Calculated properties

PBEsol predicts that Hf2SrBaO6 (space group P4/mmm) ((001) plane strained biaxially by +1.5%) has a mean in-plane stress, positive in tension of 5.635 GPa.
PBEsol predicts that zincblende BiIn ((110) plane strained biaxially by +1%) has a mean in-plane stress, positive in tension of 0.540 GPa.
PBEsol predicts that Al10Cu2Co2Ir (space group P4mm) ((001) plane strained biaxially by +1%) (remark: doubtful) has a mean in-plane stress, positive in tension of 2.073 GPa.
PBE gives NbHf3O8 (space group P-4m2) ((001) plane strained biaxially by -1%) a mean in-plane stress, positive in tension of -5.727 GPa.
PBE predicts that Sn2GeSeTe2 (space group P-3m1) ((0001) plane strained biaxially by +1.6%) has a mean in-plane stress, positive in tension of 0.965 GPa.
PBEsol gives SnIn6 (space group C2/m) ((001) plane strained biaxially by +0.75%) a mean in-plane stress, positive in tension of 0.623 GPa.
PBE predicts that Pt3GeSi (space group Cmcm) ((001) plane strained biaxially by -1%) has a mean in-plane stress, positive in tension of -1.636 GPa.
PBE gives Al8CuAg3 (space group C222) ((001) plane strained biaxially by +0.8%) a mean in-plane stress, positive in tension of 1.042 GPa.
r2SCAN gives shandite (Pb2Ni3S2) ((0001) plane strained biaxially by +3%) a mean in-plane stress, positive in tension of 2.828 GPa.
LDA gives Cu3AgO2 (space group Cmce) ((001) plane strained biaxially by +2%, remaining dimensions unchanged) (remark: doubtful) a mean in-plane stress, positive in tension of 4.457 GPa.
PBE predicts that baddeleyite-type HfO2 ((001) plane strained biaxially by +2%) has a mean in-plane stress, positive in tension of 7.664 GPa.
PBE predicts that GaIn3O6 (space group R3) ((0001) plane strained biaxially by -2%) has a mean in-plane stress, positive in tension of -6.749 GPa.
rev-vdW-DF2 predicts that BP (space group P-6m2) ((0001) plane strained biaxially by +2%, remaining dimensions unchanged) has a mean in-plane stress, positive in tension of 9.295 GPa.
LDA gives GeSi9 (space group R3m) ((0001) plane strained biaxially by +3%) a mean in-plane stress, positive in tension of 5.899 GPa.
r2SCAN predicts that Pb2SeTe (space group Pm) ((010) plane strained biaxially by +3%) has a mean in-plane stress, positive in tension of 1.563 GPa and a hole mass (harmonic mean over directions) of 0.232 m_e.
PBEsol predicts that Ni2PrB2C (space group I4/mmm) ((110) plane strained biaxially by +1.2%) has a mean in-plane stress, positive in tension of 4.002 GPa.